Formula; Case; Theory; Remark; log10 of the reaction rate per free site in s⁻¹ from the gas phase at 1 Torr and 25 °C; log10 of the reaction rate per free site in s⁻¹ from the gas phase at 1 Torr and 250 °C; log10 of the reaction rate per free site in s⁻¹ from the gas phase at 1 Torr and 600 °C; Decadic logarithm of the barrier-crossing rate constant in s⁻¹ from the adsorbed state at 25 °C
Ge(111), with one H on each top Ge atom; etch step (*Ge)3GeH + HBr(g) → (*Ge)3GeBr + H2(g) (HBr replacing H), 1.25 nm² cell; transition-state theory on r2SCAN+rVV10; this method missed its lab check on barriers; -11.4; -4.9; -1.3; -3.9